Computed values

* originally adsorbate-free amorphous HfO2 following an uptake of 0.8 HCl per nm², surface area of 1.20 nm² per cell: r2SCAN+rVV10 (remark: one patch of a glass that a learned potential made) mean Bader charge before modification of surface O bonded to 1 H of the added atoms -1.26 e, ⟨q_Bader⟩ after modification, surface O coordinated by 1 added H -1.31 e, pre-modification average O–Hf back-bond distance (bonds that remain unbroken) at surface O sites that bind 1 added H 1.986 Å, avg. O-Hf back bond length, modified surface, intact bonds, surface O with 1 added H 2.174 Å
* initially bare AlN(10-10), after adsorbing 13.0 H per nm², 0.93 nm² cell: r2SCAN+rVV10 mean Bader charge before modification of surface N bonded to 1 H of the added atoms -2.42 e, ⟨q_Bader⟩ after modification, surface N coordinated by 1 added H -2.08 e, pre-modification average N–Al back-bond distance (bonds that remain unbroken) at surface N sites that bind 1 added H 1.804 Å, avg. N-Al back bond length, modified surface, intact bonds, surface N with 1 added H 1.892 Å
* HF-adsorbed fluorinated m-ZrO2(-111) (rearranged, with surface F, 3.0 HF/nm²), surface area of 1.33 nm² per cell: r2SCAN+rVV10 (remark: a rebuilt layer, which a real surface needn't reach) mean Bader charge before modification of surface F bonded to 1 H of the added atoms -0.74 e, ⟨q_Bader⟩ after modification, surface F coordinated by 1 added H -0.75 e, pre-modification average F–Zr back-bond distance (bonds that remain unbroken) at surface F sites that bind 1 added H 2.242 Å, avg. F-Zr back bond length, modified surface, intact bonds, surface F with 1 added H 2.162 Å
* initially bare MgO(100), after replacing 0.7 O per nm² by 2 Cl each, 1.41 nm² cell: r2SCAN+rVV10 mean Bader charge before modification of surface Mg bonded to 1 Cl of the added atoms 1.74 e, ⟨q_Bader⟩ after modification, surface Mg coordinated by 1 added Cl 1.74 e, pre-modification average Mg–O back-bond distance (bonds that remain unbroken) at surface Mg sites that bind 1 added Cl 2.094 Å, avg. Mg-O back bond length, modified surface, intact bonds, surface Mg with 1 added Cl 2.093 Å
* initially bare RuAl(110), after adsorbing 1.0 H per nm², 1.00 nm² cell: r2SCAN+rVV10 (remark: r2SCAN+rVV10's magnetism here may be an artefact) mean Bader charge before modification of surface Ru bonded to 1 H of the added atoms -1.83 e, ⟨q_Bader⟩ after modification, surface Ru coordinated by 1 added H -1.64 e, pre-modification average Ru–Al back-bond distance (bonds that remain unbroken) at surface Ru sites that bind 1 added H 2.577 Å, avg. Ru-Al back bond length, modified surface, intact bonds, surface Ru with 1 added H 2.596 Å
* InGaZnO4 (amorphous, initially bare) after 2-for-1 substitution of Cl for O at 7.7 O sites per square nanometer, surface area of 1.16 nm² per cell: r2SCAN+rVV10 (remark: a rebuilt layer, which a real surface needn't reach; one patch of a glass that a learned potential made) mean Bader charge before modification of surface In bonded to 1 Cl of the added atoms 1.93 e, ⟨q_Bader⟩ after modification, surface In coordinated by 1 added Cl 1.89 e, pre-modification average In–O back-bond distance (bonds that remain unbroken) at surface In sites that bind 1 added Cl 2.140 Å, avg. In-O back bond length, modified surface, intact bonds, surface In with 1 added Cl 2.148 Å
* Si(111):Cl (one Cl atop each top-layer Si atom) at an added Cl coverage of 10.4 per nm², surface area of 1.15 nm² per cell: r2SCAN+rVV10 (remark: a rebuilt layer, which a real surface needn't reach) Bader charge before modification (mean), lifted surface Si bonded to 1 added Cl 0.27 e, mean q_Bader(Si) after modification, lifted surface Si bonded to 1 added Cl atoms 1.01 e, mean interatomic distance r(Si–Si) in the intact back bonds before the surface is modified, for a lifted surface Si that goes on to bind 1 added Cl 2.349 Å, mean length after the modification step of the back bonds to silicon that remain intact, at a lifted surface silicon atom bonded to 1 of the added chlorine atoms 2.358 Å
* initially bare InP(110), after adsorbing 12.2 Cl per nm², 1.47 nm² cell: r2SCAN+rVV10 (remark: a rebuilt layer, which a real surface needn't reach) mean Bader charge before modification of surface In bonded to 1 Cl of the added atoms 0.93 e, ⟨q_Bader⟩ after modification, surface In coordinated by 1 added Cl 1.11 e, pre-modification average In–P back-bond distance (bonds that remain unbroken) at surface In sites that bind 1 added Cl 2.563 Å, avg. In-P back bond length, modified surface, intact bonds, surface In with 1 added Cl 2.522 Å
* β-Si3N4(0001) bearing 6.0 NH2 and 6.0 NH per nm², following the adsorption of 0.7 HCl per nm², surface area of 1.50 nm² per cell: r2SCAN+rVV10 mean Bader charge before modification of surface N bonded to 1 H of the added atoms -1.57 e, ⟨q_Bader⟩ after modification, surface N coordinated by 1 added H -1.41 e
* hydroxylated α-Al2O3(0001) at 15.3 bridging OH per 100 Å² after adsorbing 2.9 HF per 100 Å², surface area of 1.37 nm² per cell: r2SCAN+rVV10 (remark: a rebuilt layer, which a real surface needn't reach) Bader charge before modification (mean), lifted surface O bonded to 1 added H -1.45 e, mean q_Bader(O) after modification, lifted surface O bonded to 1 added H atoms -1.22 e